Calculations on OsRu3Se8 in R-3 with r2SCAN meta-GGA yield a bulk modulus of 155 GPa.
Calculations on Ti5TaIr2 in P-4m2 with TM yield a formation energy of -0.53 eV per atom.
With HSE06 hybrid DFT, we obtain for TaPtGa in F-43m a calculated smallest direct gap of 1.646 eV.
With DFT (PBEsol), we obtain for La2PtGa in Amm2 a bulk modulus of 71 GPa.
With PET-OMAD-S (machine-learned potential), we obtain for Sr2LuWO6 in C2/m a bulk modulus of 135 GPa.
Calculations on Ni6GeAs in P4/mmm with PET-OMat-S (machine-learned potential) yield a formation energy of -0.22 eV per atom.
Calculations on Mn3Ge in I4/mmm with DFT (PBEsol) (remark: not the ground state) yield a lattice constant a of 3.667 Å, a lattice constant c of 6.847 Å, a density of 8.563 g/cm³, a mean distance to the nearest neighbour of 2.508 Å, a shortest distance from Mn to its first shell of neighbours of 2.508 Å and a longest distance from Mn to its first shell of neighbours of 2.593 Å. Experiment gives Mn3Ge (I4/mmm) a = 3.81, c = 7.26 Å (tetragonal).
With HSE06 hybrid DFT, we obtain for LaPtGa3 in Fmm2 a calculated band gap of 0.00 eV.